Simulation summary

With DFT-r2SCAN, we obtain for the S-decorated Ru (112̄1) grain boundary (interstitial sites 1 and 2 + loose substitutional site) an average segregation energy per defect of -1.86 eV and a GB excess volume of 2.00 angstrom.

Calculations on a Σ17(410) grain boundary in Cu (structure 2) with a vacancy at the large-volume site with DFT-r2SCAN yield an average segregation energy per defect of -1.57 eV, a GB energy of 0.973 J m-2, a GB excess volume of 0.306 angstrom and a specific resistance of 0.126 fΩ m².

With r²SCAN (our DFT code, on a learned potential's structure, mesh ang: 24, spin orbit: True), we obtain for a Σ3 (112) twin boundary in tungsten with silicon replacing the host atom at the crowded site an average segregation energy per defect of -0.36 eV and a GB energy of 0.38 J m-2.

Calculations on the C-doped Co Σ11(113) grain boundary (interstitial site 1, 2-fold cell) with r²SCAN (our DFT code, mesh ang: 32) yield an average segregation energy per defect of -0.91 eV and a GB energy of -0.15 J m-2.

Calculations on a Σ3(112) grain boundary in Cu with S at interstitial site 1 with r²SCAN (VASP, on a learned potential's structure, cutoff ev: 450, mesh ang: 32) yield an average segregation energy per defect of -0.3 eV.

With PET-MAD (a learned potential), we obtain for the O-doped Cu Σ13(320) grain boundary (configuration 2, interstitial site 1) an average segregation energy per defect of -0.96 eV, a GB energy of 0.52 J m-2 and a GB excess volume of 0.346 angstrom.

Calculations on the O-doped Mo Σ3(111) grain boundary (interstitial site 1, 2-fold supercell) with r²SCAN (VASP, on a learned potential's structure, cutoff ev: 450, mesh ang: 32, semicore: True) yield an average segregation energy per defect of -2.65 eV.

With r²SCAN (our DFT code, mesh ang: 32), we obtain for the N-doped Co Σ3(111) grain boundary (interstitial site 1, 9-fold supercell) an average segregation energy per defect of -0.15 eV.